Co5EuAs3 (Cmcm); PBE+U; largest single-site spin moment (m_max) 6.710 μ_B
FePO3 (R3m); LAK; largest single-site spin moment (m_max) 4.063 μ_B
Mn9Y4O17 (P1); r²SCAN; largest single-site spin moment (m_max) 4.480 μ_B
LuVHg (Fmm2), -3% biaxial strain in the (010) plane; GGA-PBE; largest single-site spin moment (m_max) 2.324 μ_B